First-principles data

a-SiO2 (4.1 OH/nm²), reaction O-H* + Zr(NMe2)4 → O-Zr(NMe2)3* + HNMe2 (Zr(NMe2)4 = tetrakis(dimethylamido)zirconium) at a full inhibitor layer of acetic acid (bound by AcOH + OH* → C2H3O2* + H2O; 3.4 per nm²), less one molecule per cell,, in-plane cell area 1.45 nm², pressure of the gas 10 Pa / transition-state theory on HSE06-D3(BJ)//r2SCAN+rVV10 (remark: not checked against measurements; from a constrained structure, not a true saddle; one patch of a glass that a learned potential made; the slab has a lower form; with estimated vibrations) / common logarithm of the net per-site reaction rate in s⁻¹ at 150 °C, competition from other reactions ignored 3.9 / common logarithm of the net per-site reaction rate in s⁻¹ at 250 °C, competition from other reactions ignored 2.3 / common logarithm of the net per-site reaction rate in s⁻¹ at 350 °C, competition from other reactions ignored 1.1
B at the Σ3 symmetric tilt GB (coherent twin, plane (112), axis [1-10]) in bcc Mo, interstitial solute, areal density 1.37 nm⁻² / DFT (r2SCAN) / closest B-Mo approach 2.08 Å / Bader charge of the B solute -1.12 e / grain boundary expansion relative to the clean boundary, measured along the boundary normal 0.08 Å
tetragonal GeO2, nitrogen substituting for oxygen, charge 0, spin 1/2, about C2v symmetry, nucleus: O with 3 Ge at 1.88 to 1.92 Å, 2.69 Å from the atom with the most spin, mean of 4 alike / hybrid DFT (HSE06) / smallest-magnitude principal value of the ¹⁷O hyperfine tensor -3.09 MHz / ¹⁷O A-tensor eigenvalue of intermediate magnitude -3.34 MHz / principal component of A(¹⁷O) with the largest absolute value -13.4 MHz / core spin-polarisation contribution to A_iso(¹⁷O) 2.35 MHz
gas-phase dissociative ionization e⁻ + GeCl3(Me-amd) → GeCl2(Me-amd) + Cl⁺ + 2 e⁻, Me-amd: N,N'-dimethylacetamidinato / r2SCAN-D4//ωB97X-D3(BJ) (remark: not checked against measurements) / thermochemical threshold at 0 K 16.68 eV
gas-phase dissociative ionization e⁻ + SnCl4(NMe3) → SnCl3(NMe3) + Cl⁺ + 2 e⁻ / r2SCAN-D4//ωB97X-D3(BJ) (remark: not checked against measurements) / thermochemical threshold at 0 K 16.29 eV
NH3 adsorbate on RuAl(100), Al-terminated / detailed balance with unit sticking on rev-vdW-DF2 (remark: this method missed its lab check on binding energies) / log₁₀ of the desorption rate coefficient in s⁻¹ at 200 °C 6.5 / log₁₀ of the desorption rate coefficient in s⁻¹ at 300 °C 8.0 / log₁₀ of the desorption rate coefficient in s⁻¹ at 400 °C 9.0
bare amorphous InGaZnO4 substrate, F atom (bonded to Mo, and to Ga of the surface) of intact adsorbed MoF6, at a coverage of 0.86/nm² / r2SCAN+rVV10 (remark: one small patch, and a learned potential made the glass; partly dissociated, with a bond stretched by over 18%; a bond of the surface opens) / F–Mo bond length 2.29 Å / adsorbate–substrate bond distance d(F–Ga) 1.83 Å / perpendicular height above the outermost heavy atom of the adsorbate-free substrate 0.5 Å
the gas-phase ion-pair formation e⁻ + RuO2I → RuO2⁺ + I⁻ + e⁻ / B2GP-PLYP-D3(BJ)//ωB97X-D3(BJ) (remark: not checked against measurements) / thermochemical threshold at 0 K 9.69 eV
amorphous mixed oxide of indium, gallium and zinc in the atomic proportions 3:1:2, H atom (of a hydroxyl; nearest O at 0.971 and 2.22 Å; its O has Zn at 2.08 Å (which has 4 O), In at 2.24 Å (6 O), In at 2.24 Å (5 O)) at interstitial H (charge -1; as a hydroxyl; nearest metals Zn at 2.4 Å, Zn at 2.4 Å, In at 2.6 Å, In at 2.7 Å and In at 2.9 Å) / DFT (r2SCAN) (remark: such values missed their lab check, which had only other elements; a learned potential made the glass; the structure isn't a minimum in HSE06; it may ionize in a larger cell; metals trap two of the electrons, and in HSE06 such forms are almost never as stable as charge +1; includes a lasting rearrangement of the glass) / electric quadrupole coupling constant C_Q of the ²H nucleus 0.282 MHz / asymmetry parameter of the nuclear quadrupole interaction 0.04
gas-phase dissociative ionization e⁻ + ZrCpF3 → ZrCpF2⁺ + F + 2 e⁻ / PBE0-D3(BJ)//ωB97X-D3(BJ) (remark: not checked against measurements) / thermochemical threshold at 0 K 13.06 eV
wurtzite-structure GaN with 33.3% of its cation sites occupied by In, (0001) epitaxial film, -3% biaxial strain, alloy modeled by one Ga32In16N48 SQS, polarization reversal of 48 formula units along the lowest path found without constraints / r2SCAN+rVV10 (remark: not checked against measurements) / energy barrier to polarisation reversal, ΔE_b 122.1 meV per formula unit
amorphous mixed oxide of indium, gallium and zinc in the atomic proportions 4:1:1, 12 Zn atoms, quenched structure 1, no defects / DFT (r2SCAN) (remark: not checked against measurements; a learned potential made the glass) / mean initial-state 1s binding energy of the 9 Zn atoms bound to 4 O minus that of all Zn atoms 0.01 eV
Al diffusion along the Σ3(111)[1-10] symmetric tilt GB in fcc Cu / DFT (r2SCAN) (remark: this method missed its lab check) / total activation energy for diffusion along [1-10] 1.90 eV / total activation energy for diffusion along [11-2] 1.90 eV / minimum activation energy over directions, referenced to bulk diffusion 0.01 eV / ΔQ + E_seg for the direction of lowest activation energy, with ΔQ = Q_gb − Q_bulk 0.01 eV
surface reaction cyclo[C(CHC)CHCHCHCH](a) → CHCHCHCHCCHC(a) on the Ru(10-11) facet / harmonic transition-state theory on rev-vdW-DF2 (remark: this method missed its lab check on barriers) / log10 of the forward rate constant in s⁻¹ at 200 °C 5.0 / log10 of the forward rate constant in s⁻¹ at 300 °C 6.3 / log10 of the forward rate constant in s⁻¹ at 400 °C 7.3 / log10 of the reverse rate constant in s⁻¹ at 300 °C 7.0
isolated neutral Se–Pb atom pair, head-on approach along the lowest potential curve found, at the stated c.m. energy / scalar-relativistic MP2 (remark: not checked against measurements; lacks spin-orbit coupling, which matters here) / classical turning point at 1 eV 1.860 Å / classical turning point at 3 eV 1.800 Å / classical turning point at 10 eV 1.660 Å / classical turning point at 30 eV 1.459 Å / classical turning point at 100 eV 1.192 Å
Ir(CH2CHCH) adsorbate on the Al/Ir-terminated IrAl(110) facet / rev-vdW-DF2 / net charge of the adsorbed species by Bader analysis -0.94 e / work function change upon adsorption at one adsorbate per 1.02 nm² -0.55 eV / highest adsorbate normal-mode frequency (harmonic approximation) 3101 1/cm